DFT results

crystal, system, theory, C_Q(³⁵Cl) [MHz], Voronoi atomic spin population ρ [electrons]
4H-carborundum, "Cl_C-P_Si associate, 4H polytype, charge -1, spin 1/2, on the hexagonal site of C and the quasi-cubic site of Si, about C1 symmetry, nucleus: Cl with 2 Si at 2.11 to 2.41 Å, part of the defect, 2.41 Å from the atom with the most spin", r2SCAN on HSE06 geometries, -23.8, 0.020